DFT-PBE predicts that AlInN₂ (R3̄m, #166) (+0.75% [0001] uniaxial strain) has an energy relative to the unstrained cell of 0.785 meV/atom and a uniaxial stress, positive in tension of 3.100 GPa.
DFT (LDA) predicts that cristobalite-type BAsO4 (I-4) (+2% biaxial strain in the (110) plane) has an energy relative to the unstrained cell of 3.600 meV/atom and a mean in-plane stress, positive in tension of 2.578 GPa.
PET-OMat-S (machine-learned potential) gives AuNiO₂ (P4̄m2, #115) (+3.6% [110] uniaxial strain) an energy relative to the unstrained cell of 0.899 meV/atom and a uniaxial stress, positive in tension of 0.634 GPa.
PET-OMAD-S (machine-learned potential) gives dicopper oxide (Cu₂O) (R3̄m, #166) (+2.4% [11̄00] uniaxial strain) an energy relative to the unstrained cell of 0.192 meV/atom and a uniaxial stress, positive in tension of 0.116 GPa.
DFT-PBE gives an atomically thin sheet of carbon (C) (uniaxial strain of +2% in the sheet plane, transverse to the shortest primitive vector) an energy relative to the unstrained cell of 10.80 meV/atom and a uniaxial stress, positive in tension of 6.559 N/m.
PET-OMat-S (machine-learned potential) predicts that Al₂NP (P3m1, #156) (biaxially strained by +1.2% in the (0001) plane) has an energy relative to the unstrained cell of 2.666 meV/atom and a mean in-plane stress, positive in tension of 2.372 GPa.
SevenNet-0 (machine-learned potential) gives an atomically thin sheet of WMoSe₄ (+4.5% in-plane biaxial strain) an energy relative to the unstrained cell of 49.61 meV/atom and a mean in-plane stress, positive in tension of 5.074 N/m.
PET-OMat-S (machine-learned potential) gives an atomically thin sheet of SnHgSeTe (+1.5% in-plane biaxial strain) an energy relative to the unstrained cell of 2.356 meV/atom and a mean in-plane stress, positive in tension of 0.586 N/m.
PET-OMat-S (machine-learned potential) predicts that K2As2SnS6 (P-3) (-1.5% uniaxial strain along [11-20]) has an energy relative to the unstrained cell of 1.021 meV/atom and a uniaxial stress, positive in tension of -0.797 GPa.
EAM (force field) predicts that ZrCu (Pm-3m) (+1.5% biaxial strain in the (001) plane) has an energy relative to the unstrained cell of 2.196 meV/atom and a mean in-plane stress, positive in tension of 1.410 GPa.
PW91 predicts that an atomically thin sheet of nickel(IV) oxide (NiO₂) (+3% in-plane biaxial strain) has an energy relative to the unstrained cell of 20.75 meV/atom and a mean in-plane stress, positive in tension of 4.742 N/m.
SevenNet-l3i5 (machine-learned potential) gives 6H-carborundum (P6₃mc, #186) (+5.4% shear deformation between [112̄0] and [0001]) an energy relative to the unstrained cell of 10.22 meV/atom and a shear stress of 5.790 GPa.